crystal & symmetry & case & theory & remark & result \\
\hline
InSb & P3m1 & Mo_In center, 1 of 18 replaced & r²SCAN & doubtful: the moment doesn't fit the electron count, so bands are partly filled on this k-mesh & net spin moment of the cell 2.753 μB; largest spin moment on one atom 2.255 μB \\
Sc4Ni4Ga3Si & P2/m & - & r²SCAN & - & density 6.115 g/cm³; mean distance to the nearest neighbour 2.578 Å; lattice constant a 5.093 Å; lattice constant b 5.055 Å; lattice constant c 6.875 Å; β of the conventional cell 90.73 ° \\
Hf4SSe6Te & Cm & - & r2SCAN+D3(BJ)-ATM & - & calculated band gap 0.46 eV \\
TaNb4Ga3(1 0 1) & I4/mcm & film thickness 4.5 Å & GGA-PBEsol & - & surface energy 2.23 J/m2 \\
ScZr8(10-10) & P6/mmm & film thickness 22.3 Å & r²SCAN & - & surface energy 1.98 J/m2 \\
La2Ni2GeAs & P-6m2 & - & HSE06 & - & density of states within about 0.4 eV of the Fermi level 0.400 states/eV per atom \\
OsHCl6 & C2/m & Tc substituting for Os, 1 in 4 & MACE-MPA-0 (machine-learned potential) & doubtful: it includes the strain energy of another functional's geometry & substitution energy -1.12 eV \\
In4AsSb3 & Pmm2 & neutral H_i center, 32-atom cell, μ_i = μ_i(pure element) & SevenNet-0 (machine-learned potential) & - & formation energy 0.56 eV \\